a free-standing (001) film of 2 cation layers cut from polar orthorhombic (Pca21) ZrO2 (polar axis c, 1×2 cell, with 1 × (O²⁻ added on the positive face and O²⁻ taken off on the negative face) per 53 Å² cell, faces named by its polarization as cut) was studied in LDA on r2SCAN+rVV10 geometries (remark: not checked against measurements), where its parent bulk phase energy with the monoclinic (P21/c) bulk set to zero equals 40.1 meV per cation.
a free-standing HfO2 slab (parent phase: polar orthorhombic Pca21, orientation: (101), cation layers: 7) (bulk P ∥ c, clean slab) was studied in r2SCAN on r2SCAN+rVV10 geometries (remark: not checked against measurements), where its parent bulk phase energy with the monoclinic (P21/c) bulk set to zero equals 61.7 meV per cation.
a free-standing Hf0.5Zr0.5O2 slab (parent phase: polar orthorhombic Pca21, orientation: (001), cation layers: 6) (slab with 3 H2O taken up per side in a 26 Å² cell, c as the polar axis, Hf planes alternating with Zr planes, positive/negative faces defined as cut) was studied in HSE06 on r2SCAN+rVV10 geometries (remark: not checked against measurements), where its parent bulk phase energy with the monoclinic (P21/c) bulk set to zero equals 67.1 meV per cation.